According to r2SCAN + a Boltzmann size-effect model, B2 PdAl in Pm-3m ((001) top surface, current along [100], single crystal with fully diffuse surfaces) (remark: not checked against measurements; its bulk resistivity comes from a calculation that missed its lab check) has a 295 K resistivity of a square nanowire, 5 nm × 5 nm cross-section of 24.7 μΩ·cm, a 295 K resistivity of a square nanowire, 10 nm × 10 nm cross-section of 16.8 μΩ·cm and a 295 K resistivity of a square nanowire, 20 nm × 20 nm cross-section of 12.3 μΩ·cm.
At the r2SCAN + a Boltzmann size-effect model level, B2 PdCu ((111) top surface, current in that plane and perpendicular to [10-1], single crystal with fully diffuse surfaces) (remark: not checked against measurements; its bulk resistivity comes from a calculation that missed its lab check) shows a 295 K resistivity of a square nanowire, 5 nm × 5 nm cross-section of 21.5 μΩ·cm, a 295 K resistivity of a square nanowire, 10 nm × 10 nm cross-section of 12.8 μΩ·cm and a 295 K resistivity of a square nanowire, 20 nm × 20 nm cross-section of 8.32 μΩ·cm.